Task: estimate the DD-RSH-CAM result for bismuth replacing zinc (BiZn) in ordered Mg0.5Zn0.5O in Pmc2_1 (chemically ordered alloy).
Answer: nearest-neighbour distance dNN of Bi (neighbour: O), charge +3 1.99 Å, off-centre displacement of the Bi atom at charge +3 0.24 Å, nearest-neighbour distance dNN of Bi (neighbour: O), charge +2 2.08 Å, off-centre displacement of the Bi atom at charge +2 0.07 Å, nearest-neighbour distance dNN of Bi (neighbour: O), charge +1 2.18 Å and off-centre displacement of the Bi atom at charge +1 0.03 Å